Simulation summary

- NbCoAl (I4mm), Ti substituting for Nb, 1 in 9: hybrid DFT (HSE06) density of states within about 0.4 eV of the Fermi energy 0.345 states/eV per atom, spin polarization ratio near the Fermi energy -8.28 %, net magnetic moment of the simulation cell (spin only) 14.95 μB, maximum spin magnetic moment on a single atom 1.734 μB
- Pd5In2Ge (Pbam): N12 density of states within about 0.4 eV of the Fermi energy 0.376 states/eV per atom
- CaMgCu (P31m), gold dopant on a copper site (Au_Cu) (next to 3 Ca and 6 Mg), sublattice concentration 1/18: DFT (PBEsol) density of states within about 0.4 eV of the Fermi energy 0.612 states/eV per atom
- Y5ScPt6 (C2/m): vdW-DF-C09 density of states within about 0.4 eV of the Fermi energy 0.590 states/eV per atom
- CuGaGe (F-43m), aluminum dopant on a gallium site (Al_Ga), sublattice concentration 1/8: hybrid DFT (HSE06) density of states within about 0.4 eV of the Fermi energy 0.294 states/eV per atom
- B2 PdAl (Pm-3m): r2SCAN+SOC density of states within about 0.4 eV of the Fermi energy 0.323 states/eV per atom
- Zr2InN (P63/mmc), Sc substituting for Zr, 1 in 16: hybrid DFT (HSE06) density of states within about 0.4 eV of the Fermi energy 0.316 states/eV per atom
- V4AuC2S (P-6m2), titanium dopant on a vanadium site (Ti_V) (site 2 of 2), sublattice concentration 1/16: r2SCAN+rVV10 density of states within about 0.4 eV of the Fermi energy 0.603 states/eV per atom
- Pd4In3 (R-3), silver dopant on an indium site (Ag_In), sublattice concentration 1/12: hybrid DFT (HSE06) density of states within about 0.4 eV of the Fermi energy 0.315 states/eV per atom
- Mg4La5Al (P4/mmm): r2SCAN+D3(BJ)-ATM+SOC density of states within about 0.4 eV of the Fermi energy 0.932 states/eV per atom
- Ti9In2Pd16 (C2/m), far pair: SOGGA11 density of states within about 0.4 eV of the Fermi energy 0.515 states/eV per atom
- Cu2ZnO4 (R3m), aluminum dopant on a zinc site (Al_Zn) (6-fold site), sublattice concentration 1/4: DFT (LDA) density of states within about 0.4 eV of the Fermi energy 0.769 states/eV per atom
- LaPdSn (Pnma): rev-vdW-DF2 density of states within about 0.4 eV of the Fermi energy 0.702 states/eV per atom
- Nb2MoZn (P4/mmm): hybrid DFT (HSE06) density of states within about 0.4 eV of the Fermi energy 0.402 states/eV per atom
- InAl5N5As (P3m1), neutral N vacancy (site 2 of 5), 36-atom cell: hybrid DFT (HSE06) density of states within about 0.4 eV of the Fermi energy 0.156 states/eV per atom
- IrCo6Ni5 (Cmmm): DFT (LDA) density of states within about 0.4 eV of the Fermi energy 1.351 states/eV per atom, spin polarization ratio near the Fermi energy -46.69 %, maximum spin magnetic moment on a single atom 1.602 μB